crystal  symmetry  system  method  remark  result
trigonal InAlN2  P3m1  biaxially strained by +1.5% in the (0001) plane, cell otherwise fixed  SevenNet-0 (machine-learned potential)  -  E(ε) − E(0) 6.897 meV atom⁻¹; average in-plane stress (tensile positive) 5.357 GPa
tetragonal Sr2AlTaO6  P4/mmm  +2.4% shear deformation between [001] and [100]  PBE  doubtful  conduction-band effective mass 0.42 m_e
hexagonal Zr2InN  P63/mmc  -  MACE-MPA-0 (machine-learned potential)  -  enthalpy of formation -1.09 eV per atom
tetragonal RbScTiO4  I4mm  -  PBEsol  doubtful  conduction-band effective mass 1.25 m_e
trigonal Ti4In2NO  P-3m1  -  r²SCAN  -  atomic volume 14.3 Å^3/atom
InCuO  P-42m  -  MACE-MPA-0 (machine-learned potential)  without LO-TO splitting  highest-frequency Γ mode without LO–TO splitting 592 cm-1
NiO  -  sheet, +1.5% biaxial strain in its plane  PBE  -  calculated band-gap energy 0.00 eV
monoclinic InGa4AlP6  Cm  +1.5% biaxial strain parallel to (100)  PBEsol  -  calculated minimum direct band gap 1.271 eV
Ni3PdGeSi3  Pm  -  PET-OMat-S (machine-learned potential)  -  lowest optical phonon frequency at Γ (imaginary shown as negative) 119.8 cm-1
collapsed tetragonal CaFe2As2  I4/mmm  -2.4% biaxial strain parallel to (110)  PBEsol  -  atomic volume 15.3 Å^3/atom
SnP  Fm-3m  on the lattice of SnAs  PBEsol  -  density of states within about 0.2 eV of the Fermi energy 0.352 states/eV per atom; average Fermi velocity 13.08 10⁵ m/s; intraband plasma frequency ωp (isotropic average) 8.319 eV; orientation-averaged ρλ product 9.505 10⁻¹⁶ Ω m²
D022-TiGa3  -  in the TiAl3 lattice  PBE  -  density of states within about 0.2 eV of the Fermi energy 0.405 states/eV per atom; average Fermi velocity 4.999 10⁵ m/s